First-principles data

Mg2Pd2Pt4B in I4/mmm
functional: r²SCAN
absolute value of the nuclear quadrupole coupling constant of palladium: 31.7 MHz
highest Pd NQR frequency: 9.51 MHz
principal EFG component V_zz at the Pt site: -9.75 ×10²¹ V/m²
η_Q(Pt): 0.13

NaFeAs in P4/nmm
functional: r2SCAN shifted to the HSE06 gap
photon energy at which the direct absorption coefficient reaches 10 μm⁻¹: 2.08 eV
optical absorption coefficient for vertical transitions at a wavelength of 589 nm: 11 per μm
maximum theoretical PV efficiency for a 0.5-micrometer-thick absorber (direct absorption only): 31.8 %

CsCuHgS2 in P2/c
functional: r2SCAN+rVV10
principal EFG component V_zz at the Hg site: -18.5 ×10²¹ V/m²
η_Q(Hg): 0.50
absolute value of the nuclear quadrupole coupling constant of mercury: 173 MHz
highest Hg NQR frequency: 90.0 MHz

Co3Pt in Pmm2
functional: r²SCAN
principal EFG component V_zz at the Pt site: -5.11 ×10²¹ V/m²
η_Q(Pt): 0.07